DFT results

formula & symmetry & theory & result \\
\hline
NaCl-type OSc & - & DFT (r2SCAN) & states at the Fermi level 0.45 per eV per atom \\
Ni5Pt2Ga2 & C2/m & DFT (r2SCAN) & plasma frequency 4.42 eV; rms Fermi velocity 3.35 ×10⁵ m/s; resistivity times mean free path 11.2 ×10⁻¹⁶ Ω m²; lowest plasma frequency 3.76 eV; highest plasma frequency 4.78 eV; resistivity times mean free path along best axis 9.49 ×10⁻¹⁶ Ω m² \\
La₂MgNbO₆ & R3̄ & hybrid DFT (HSE06) & calculated band gap 1.92 eV \\
RhTiRuO6 & P-31c & hybrid DFT (HSE06) & calculated band gap 0.96 eV \\
CmHSe & P6̄m2 & DFT (r2SCAN) & electron density of states mass 0.47 m_e; effective density of conduction states at 300 K 8.1e+18 per cm³; distance to the next conduction band of its spin 0.44 eV; hole mass 0.40 m_e; hole density of states mass 0.51 m_e; effective density of valence states at 300 K 9.1e+18 per cm³ \\
F₄La₂Te & R3̄m & GW (G0W0@r2SCAN) & quasiparticle weight at valence top 0.79; quasiparticle weight at conduction bottom 0.79 \\
B₂InIr₅Sc₂ & P4/mbm & DFT (r2SCAN) & reflectance (450 nm) 47 %; reflectance (550 nm) 53 %; reflectance (633 nm) 51 %; reflectance (650 nm) 51 % \\
Y6IrBr10 & P-1 & r2SCAN+rVV10 & magnetisation 0.022 T \\